Simulation summary

With DFT-r2SCAN, we obtain for intermetallic LaCoAl [#57] a bulk resistivity times mean free path along the axis where the product is largest of 57.5 ×10⁻¹⁶ Ω m².
With r2SCAN+rVV10, we obtain for ZnInGaTeS3 [P1] a V_zz(Te) of -29.1 ×10²¹ V/m² and a η_Q(Te) of 0.46.
With DFT-HSE06, we obtain for TaNbV2O6 [R3] a calculated smallest direct band-gap energy E_g,dir of 1.49 eV.
With DFT-r2SCAN, we obtain for Np2Pd2In [P4/mbm] a n(Np 6d) per atom summed over filled states of 2.3, an E_F-referenced center of mass of the occupied Np 6d partial DOS of -2.58 eV, a n(Np 5f) per atom summed over filled states of 4.1, an E_F-referenced center of mass of the occupied Np 5f partial DOS of -0.92 eV, a n(Pd 4d) per atom summed over filled states of 9.2 and an E_F-referenced center of mass of the occupied Pd 4d partial DOS of -3.62 eV.